bare TiN(100), MoCl5 adsorbed on a full inhibitor layer of 1,3-dimethylimidazol-2-ylidene (bound by IMe → C5H7N2* + ½ H2; 3.4 per nm²), less one molecule per cell,, 1.78 nm² cell; transition-state theory on r²SCAN+rVV10 (remark: not checked against measurements; its electronic state is in doubt; with estimated vibrations); Arrhenius activation energy E_a,des for desorption of the intact molecule, T = 400 °C: 5.85 eV; log10 of the frequency factor for molecular desorption in s⁻¹ at 400 °C: 19.3; log10 of the rate constant for non-dissociative desorption in s⁻¹ at 250 °C: -37.1; log10 of the rate constant for non-dissociative desorption in s⁻¹ at 400 °C: -24.5; log10 of the rate constant for non-dissociative desorption in s⁻¹ at 550 °C: -16.5
amorphous SiBCN with 8% H (modelled as Si28B24N54C8H10), one Ar atom, at one cell's bottleneck, in a ring of 3 Si, 4 B, 1 C and 6 N atoms, centred 1.37 Å from the nearest atom of the undisturbed glass, closest contact Ar to H 2.17 Å; r²SCAN+rVV10 (remark: the glass is a bond-switching model); hopping distance for the barrier crossing: 11 Å; greatest start-to-end displacement of an atom of the glass matrix in the activated hop: 0.0 Å; barrier height of that single hop above the higher of its two minima, at coarser numerical settings: 2.75 eV; E_TS − E(deeper site) for that single hop at coarser settings: 2.76 eV
bare tungsten(110), reaction Ru(EtCp)2 → C14H17Ru* + H* (by C-H scission; Ru(EtCp)2 = bis(ethylcyclopentadienyl)ruthenium) at a full inhibitor layer of acetic acid (bound by AcOH → C2H3O2* + ½ H2; 7.4 per nm²), less one molecule per cell,, 1.48 nm² supercell; r²SCAN+rVV10 (remark: not checked against measurements); energy of the transition state with respect to the separated reactants: 1.27 eV; barrier height measured from the adsorbed state: 1.73 eV; ΔE_TS = E_TS(with inhibitor) − E_TS(without inhibitor), best site on each surface: 5.30 eV; ΔE_rxn (separated reactants → adsorbed products): 0.89 eV
alpha-quartz SiO₂, Be-on-Si substitution (BeSi), charge -1, spin 1/2, about C1 symmetry, nucleus: Si with 4 O at 1.61 to 1.62 Å, 4.25 Å from the atom with the most spin; r²SCAN on HSE06 geometries (remark: the isotropic part lacks core polarization); isotropic hyperfine constant a(²⁹Si): -2.45 MHz; axial spin-dipolar term b of the ²⁹Si A-tensor (A∥ = a_iso + 2b): -0.40 MHz